{"formula": "monoclinic zirconium oxide", "case": "complex of Ge substituting for Zr and interstitial O, charge +1, spin 1/2, about C1 symmetry, nucleus: O with 3 Zr at 2.05 to 2.15 Å, 2.98 Å from the atom with the most spin", "xc": "HSE06", "p-projected spin magnetization within the atom's PAW sphere [electrons]": 0.028}
{"formula": "amorphous Ti45B30N25 (a-Ti45B30N25)", "case": "melt-quenched, atoms at rest", "xc": "r2SCAN + Kubo-Greenwood on PBEsol geometries", "remark": "this method missed its lab check on glasses; some light atoms bonded to each other; a learned potential made the glass", "residual resistivity [micro-ohm cm]": 235}
{"formula": "α-aluminium oxide", "case": "complex of C substituting for O and C substituting for O, charge -1, spin 1/2, about C1 symmetry, nucleus: Al with 5 O at 1.81 to 2.12 Å and 1 C at 1.99 Å, 1.99 Å from the atom with the most spin", "xc": "HSE06", "²⁷Al quadrupolar coupling constant [MHz]": -12.5, "asymmetry parameter η": 0.69, "integrated spin magnetization in the atom's Voronoi volume [electrons]": 0.012, "net s-electron spin within the atom's projector augmented-wave sphere [electrons]": 0.002, "p-projected spin magnetization within the atom's PAW sphere [electrons]": 0.003, "d-orbital spin population in the atom's PAW sphere [electrons]": 0.004}
{"formula": "otherwise clean GaN(10-10)", "case": "reaction N2H4(g) + H* → N2H3* + H2(g) (exchange with a surface group; the molecule's H atom bonds to the surface group's H atom, and the rest of the molecule stays on the surface) at a surface Ga atom, 1.32 nm² cell", "xc": "transition-state theory on ωB97M-V//r2SCAN+rVV10", "remark": "not checked against measurements", "log10 r (r in s⁻¹ per free site), from the gas phase at 1 Torr and 1100 °C": 0.9}
{"formula": "lone W atom adsorbed on Ti(0001) with both in-plane lattice constants expanded by 3%", "xc": "r2SCAN+rVV10", "remark": "this method missed its lab check on metal adatoms; functionals disagree on its spin", "E_ad, free-atom reference (negative for exothermic adsorption) [eV]": -5.385}
{"formula": "SiH3SiH2 adsorbed on Si-terminated TaSi2(10-12) precovered with 11.8 Si per nm²", "case": "1.53 nm² cell", "xc": "r2SCAN+rVV10//rev-vdW-DF2", "remark": "the same calculation in rev-vdW-DF2 missed its lab check on clean surfaces", "E_f (vs. SiH4(g), H2(g)) [eV]": -1.10}
{"formula": "slab model of the tetragonal Hf0.5Zr0.5O2 (100) surface (P42/nmc, free-standing, 8 cation layers)", "case": "indexed on a 3.6 × 3.6 × 5.2 Å cell, Hf and Zr in alternate planes, 1×2 cell, bare", "xc": "PBEsol on r2SCAN+rVV10 geometries", "remark": "not checked against measurements; it may have no barrier to the lower form; only metastable", "surface formation energy (mean of both faces) [J/m2]": 1.50, "energy measured from that of the bulk P21/c monoclinic structure [meV per cation]": 540.4, "absolute value of the vacuum-level discontinuity across the film [eV]": 0.35}
{"formula": "diamond(111) that is otherwise H-covered", "case": "reaction NH2* → NH* + H* (decomposition of an adsorbed fragment; the group's H moves to a surface C atom that is two bonds from its site) at two neighbouring top atoms (C-NH2 and bare C), 0.88 nm² cell", "xc": "rev-vdW-DF2//r2SCAN+rVV10", "remark": "not checked against measurements", "energy of reaction [eV]": 0.04}
{"formula": "CH3CCH(a) → CH3C(a) + CH(a), CoSi2(110), Co/Si termination", "xc": "RPBE//rev-vdW-DF2", "remark": "not checked against measurements", "reaction energy for separately adsorbed reactants and products [eV]": 0.28}
{"formula": "amorphous ternary oxide containing gallium and zinc in a mole ratio of 1 to 1", "case": "O atom (bonded to 2 Ga and 1 Zn; 3.29 Å from the defect) at an O vacancy holding one H (charge +1; as H on metal; the missing O was bonded to 2 Ga and 1 Zn; nearest metals Ga at 1.8 Å, Zn at 2.1 Å, Ga at 2.8 Å, Zn at 2.9 Å and Ga at 3.2 Å)", "xc": "HSE06 on r2SCAN geometries", "remark": "such values missed their lab check; a learned potential made the glass", "oxygen-17 quadrupolar coupling C_Q [MHz]": 4.79}
{"formula": "shorted metal-ferroelectric-metal structure of Pca2_1 Hf0.5Zr0.5O2(001) with Cr(110) as top and bottom electrodes", "case": "8 cation planes thick, ordered alloy, bcc Cr strained to fit the film, abrupt single-domain model, polarization counted from cubic fluorite, polarized from bottom to top, with one O moved from the film's outermost layer into the electrode at the top interface, one per 79 Å², neutral cell", "xc": "r2SCAN+rVV10", "remark": "this method missed its lab check; the electrode is strained by up to 5.4%", "energy cost of moving the O atom from the film into the electrode [eV]": 2.96}
{"formula": "thermal ALD growth of NiAl (Ni(CO)4 → AlH3(N(CH3)3)) on NiAl(110) with mixed Al/Ni termination", "case": "doses: 10 Pa for 2 s then 100 Pa for 10 s, with 5 s purges", "xc": "a mean-field microkinetic model on rev-vdW-DF2 (worse than guessing on published processes)", "remark": "this model missed its lab check; growth from the precursor alone may be false; the model has no sink for the precursor's carbon, so any that stays limits growth; unlimited, CVD-like growth from an endless supply of gas, off the film's composition, with solid C favoured; the amount may depend on the film's assumed reach; the co-reactant alone keeps depositing its own metal", "net per-cycle Ni growth at 100 °C [atoms/nm²]": 15}